r²SCAN run on Ni2Co2GeSi in P4/mmm, in the unit cell of Ni2Pd2GeSi finished: net spin moment = 0.16 Bohr magnetons per atom
rVV10 run on AlB2-type chromium diboride in P6/mmm, uniaxial strain ε = +1% along [0001] finished: net spin moment = 0.00 Bohr magnetons per atom
rVV10 run on Mo2VSn2Te10 in P-3m1 finished: net spin moment = 0.08 Bohr magnetons per atom
PBEsol run on Ga2CuIr2CrTi2 in P-4m2, uniaxial strain ε = +1% along [100] finished: net spin moment = 0.15 Bohr magnetons per atom
PBEsol run on Al2TiY3O9 in P-3m1, in the unit cell of La3TiAl2O9 finished: net spin moment = 0.04 Bohr magnetons per atom
PBEsol run on NiCaO in P42/mmc, in the unit cell of CaNiN finished: net spin moment = 0.00 Bohr magnetons per atom
r²SCAN run on Cd2CuSrF8 in Cmmm finished: net spin moment = 0.08 Bohr magnetons per atom
r2SCAN+rVV10 run on Cr3As2O8 in P-1 (remark: not the ground state) finished: net spin moment = 0.92 Bohr magnetons per atom
r²SCAN run on Ni2Co4Ir in R3m, (0001) in-plane biaxial strain of -3% finished: net spin moment = 1.29 Bohr magnetons per atom
r²SCAN run on tetrataenite (NiFe) finished: net spin moment = 1.71 Bohr magnetons per atom; vs measured: Fe0.5Ni0.5 (alloy, Fm-3m): saturation moment per atom 1.56 μB (single crystal, 300 K, disordered, volume magnetization)
r²SCAN run on CrTi3C2N2 in P-6m2 finished: net spin moment = 0.30 Bohr magnetons per atom
r²SCAN run on Ni2AgCu5 in C2/m, -1% biaxial strain in the (010) plane finished: net spin moment = 0.09 Bohr magnetons per atom
PBEsol run on TiUCsTe5 in Pmma, ε_biax = +2.4% in the (001) plane, all other strains zero finished: net spin moment = 0.24 Bohr magnetons per atom
MS1 run on In3NiCo2 in I4/mmm, I4/mmm ordered phase, 67% dissimilar pairs finished: net spin moment = 0.40 Bohr magnetons per atom
WC run on UAgGa in P63/mmc finished: net spin moment = 0.93 Bohr magnetons per atom
r²SCAN run on Al2CoFe in P4/mmm (remark: doubtful) finished: net spin moment = 0.17 Bohr magnetons per atom